DFT results

At the DFT-r2SCAN level, neutral Ta on the vanadium site in V$_2$TaNbO$_8$ (Immm) (calculated in a cell of 36 atoms) shows a mean outward relaxation of the nearest neighbours around the defect of -0.035 Å and a maximum displacement of a host atom from its unrelaxed position of 0.127 Å. At the r2SCAN+SOC level, substitutional Cl on the S site (site 3 of 3) in AgHg$_2$BS$_4$ (Pmn2$_1$) (1 in every 16 substituted) (remark: doubtful: it includes the strain energy of another functional's geometry) shows a ΔE$_{sub}$ of 0.57 eV. According to r2SCAN+rVV10, Zr$_4$RuRh(110) (P4/mmm) (slab thickness = 4.6 Å) has a work function φ of 3.90 eV. At the DFT-HSE06 level, a neutral vacant O site (site 7 of 8) in CsH$_5$P$_2$O$_8$ (P$\bar{1}$) (calculated in a cell of 32 atoms) shows a computed largest spacing between adjacent energy levels near the Fermi level of 7.555 eV and a computed electronic gap between occupied and empty levels of 7.555 eV.